When B<sub>4</sub>As<sub>3</sub>P in Cm, No. 8 is calculated with HSE06 hybrid DFT (remark: doubtful: it includes the strain energy of another functional's geometry), the energy of mixing from BP and BAs in the P63mc structure is 12.99 meV/atom.